Computed values

Compound; Symmetry; Method; Remark; Result
VZnAsO6; P-31c; DFT-r2SCAN; -; "per-atom electron population of the occupied Zn(3d) states 9.9; zinc 3d band centre (filled states only, valence band top at zero) -4.08 eV; per-atom electron population of the occupied V(3d) states 2.8; vanadium 3d band centre (filled states only, valence band top at zero) -3.48 eV; per-atom electron population of the occupied As(4s) states 0.6; arsenic 4s band centre (filled states only, valence band top at zero) -9.16 eV"
Fe2LuB2; I4/mmm; DFT-r2SCAN; -; "per-atom electron population of the occupied B(2p) states 2.6; centre of gravity of the occupied B 2p states with respect to the Fermi energy -3.41 eV"
ZnCdKCl5; C2/c; DFT-HSE06; -; "theoretical minimum direct energy gap 4.96 eV; theoretical band gap in the presence of spin-orbit coupling 4.91 eV"
TeSe2; R-3m; r2SCAN+rVV10 shifted to the HSE06 gap; -; "zero-frequency electronic refractive index 4.88; ion-clamped dielectric constant 23.9; refractive index at 589 nm 5.37; optical anisotropy Δn in the long-wavelength limit 0.459; optical birefringence at 589 nm 0.402; direct absorption onset at α = 1 μm⁻¹ 0.83 eV"
Ni15Fe4Mo; P4/mmm; DFT-r2SCAN; -; ΔE_f -0.1 eV atom⁻¹
Zr4BN; Imma; DFT-r2SCAN; -; "Zr–N nearest-neighbor distance 2.28 angstrom; Zr–B nearest-neighbor distance 2.33 angstrom"
CaBa8; I4/mmm; DFT-r2SCAN; -; "magnetic polarization J 0.003 T; spin polarization at the Fermi level 60 %"
CdRbGeAs2; P-1; r2SCAN+rVV10; -; E(VB) − E(VB−1) 0.30 eV
AlPtPdMg; F-43m; DFT-r2SCAN; metallic, and in good metals electrons carry most of the heat; "electronic heat conductivity λ_e at 300 K by the Wiedemann–Franz–Lorenz law 110 W/(m·K); K/μ 3.83; longitudinal elastic wave velocity (v_l) 4.57 km s⁻¹; transverse wave speed c_T 2.01 km s⁻¹; Debye sound velocity v_D 2.27 km s⁻¹; Θ_D 275 K; κ_min 0.79 W/(m·K)"
Pd3Pt3In2; Pmmm; DFT-r2SCAN; -; average volume per atom 16 A^3/atom
Ag2VO2(AsO4); P-1; DFT-r2SCAN; -; "electric field gradient V_zz at V -4.36 ×10²¹ V/m²; (V_xx − V_yy)/V_zz at the V site 0.26; abs(C_Q) for V 5.49 MHz; position of the highest-frequency peak in the vanadium NQR spectrum 1.17 MHz; electric field gradient V_zz at As -2.02 ×10²¹ V/m²; (V_xx − V_yy)/V_zz at the As site 0.80"
C16H14N2S3; P-1; r2SCAN+rVV10; -; "mean Bader charge on carbon atoms 0.06 e; mean Bader charge on hydrogen atoms 0.08 e; mean Bader charge on nitrogen atoms -1.30 e; mean Bader charge on sulfur atoms 0.16 e"
C16H15NO3; P-1; r2SCAN+rVV10; -; ΔE_f -0.1 eV atom⁻¹
Ga4Au5Ca2; Fmmm; DFT-r2SCAN; -; average volume per atom 21 A^3/atom
ZrNb5; Cmmm; DFT-r2SCAN; -; "elastic modulus c44 8.7 GPa; elastic modulus c55 18.4 GPa; elastic modulus c66 45.4 GPa"
C2H5Cu2N5O5S; P21/c; r2SCAN+rVV10 shifted to the HSE06 gap; -; "refractive index for 589 nm light polarised at an angle of 54° to the a-axis 1.69; b-axis refractive index at 589 nm 1.95; 589 nm refractive index for polarization 20° off the c-axis 1.95"